First-principles data

Compound & Symmetry & Method & Remark & Result \\
\hline
CuCa₂ & I4/mmm, no. 139 & PBEsol & without LO-TO splitting & highest zone-center phonon 187 cm⁻¹ \\
BiAu₂Cs₄Sb & Amm2, no. 38 & PBEsol & doubtful & electron effective mass 0.65 electron masses \\
ZnRh₂Ta & Pmmm, no. 47 & PBEsol+DMFT & - & largest lasting moment of a d shell in the paramagnet 0.045 μB; largest instantaneous moment of a d shell 1.193 μB; mass enhancement of the quasiparticles 1.058 \\
OsRbF₆ & R-3m, no. 166 & r²SCAN+D3(BJ) & - & theoretical band gap 2.1 eV \\
NaKCsSb & P-3m1, no. 164 & HSE06 & doubtful: two programs disagree under PBEsol & lattice constant c 11.99 Å \\
Ga₃CuAs₂Se₂ & P-4m2, no. 115 & PBEsol & without LO-TO splitting & highest zone-center phonon 270 cm⁻¹ \\
Zn₂YBaGe₂ & P-3m1, no. 164 & PBEsol & - & density of states within about 0.2 eV of the Fermi level 0.613 states/eV per atom; shear modulus (Hill average) 41.91 GPa; Young's modulus (Hill average) 102.8 GPa; elastic constant C11 138.9 GPa; elastic constant C12 36.30 GPa; elastic constant C13 36.45 GPa \\
NbHfSe₄ & P2/m, no. 10 & MS0 & - & theoretical band gap 0.0 eV \\